DFT results

| formula | case | method | remark | result |
|---|---|---|---|---|
| bare ruthenium(0001) | reaction Ru(tmm)(CO)3 → Ru(tmm)(CO)2* + CO* (Ru(tmm)(CO)3 = tricarbonyl(trimethylenemethane)ruthenium) at a full inhibitor layer of diethyl sulfide (bound by Et2S → C2H5S* + C2H5*; 2.5 per nm²), surface cell area 1.57 nm², p = 10 Pa | transition-state theory on rev-vdW-DF2//r2SCAN+rVV10 | not checked against measurements; from a constrained structure, not a true saddle; the inhibitors move aside, over an unknown barrier; the top may be a constrained point on the way into the layer; with estimated vibrations | log10(net TOF / s⁻¹) at 150 °C, without competing reactions -9.5; log10(net TOF / s⁻¹) at 250 °C, without competing reactions -7.9; log10(net TOF / s⁻¹) at 350 °C, without competing reactions -6.7 |
| amorphous InGaZnO4 with 6.9 OH/nm² | reaction O-H* + Hf(MeCp)2Me(OMe) → O-Hf(MeCp)2Me* + MeOH (Hf(MeCp)2Me(OMe) = methoxo(methyl)bis(methylcyclopentadienyl)hafnium), surface cell area 1.16 nm², p = 10 Pa | transition-state theory on HSE06-D3(BJ)//r2SCAN+rVV10 | r2SCAN+rVV10 missed its lab check on sticking probabilities; one patch of a glass that a learned potential made; the slab has a lower form; with estimated vibrations | log10(net TOF / s⁻¹) at 150 °C, without competing reactions 4.1; log10(net TOF / s⁻¹) at 250 °C, without competing reactions 4.1; log10(net TOF / s⁻¹) at 350 °C, without competing reactions 3.9; log10(net TOF / s⁻¹) at 450 °C, without competing reactions 3.1 |
| bare cobalt(0001) | reaction MoO2Cl2 → MoOCl2* + O* at a full inhibitor layer of butylphosphonic acid (bound by BuPO3H2 → PC4H10O3* + ½ H2; 5.4 per nm²), less one molecule per cell,, surface cell area 1.47 nm², p = 10 Pa | transition-state theory on r2SCAN+rVV10 | not checked against measurements; from a constrained structure, not a true saddle; the inhibitors move aside, over an unknown barrier; the product can fall back, so it assumes a further step that takes 1 s; the top may be a constrained point on the way into the layer; with estimated vibrations | log10(net TOF / s⁻¹) at 250 °C, without competing reactions -1.4; log10(net TOF / s⁻¹) at 400 °C, without competing reactions -3.7; log10(net TOF / s⁻¹) at 550 °C, without competing reactions -5.5 |
| α-cristobalite SiO2(101) with 4.9 Cl per nm² | reaction Cl* + Hf(MeCp)2Me(OMe) → OMe* + Hf(MeCp)2MeCl (Hf(MeCp)2Me(OMe) = methoxo(methyl)bis(methylcyclopentadienyl)hafnium), 1.63 nm² cell, gas at 10 Pa | transition-state theory on ωB97M-V//r2SCAN+rVV10 | r2SCAN+rVV10 missed its lab check on sticking probabilities; a higher saddle may lie on the way; an unconfirmed saddle; from a constrained structure, not a true saddle | log10(net TOF / s⁻¹) at 150 °C, without competing reactions -5.8; log10(net TOF / s⁻¹) at 250 °C, without competing reactions -5.5; log10(net TOF / s⁻¹) at 350 °C, without competing reactions -5.3; log10(net TOF / s⁻¹) at 450 °C, without competing reactions -5.1 |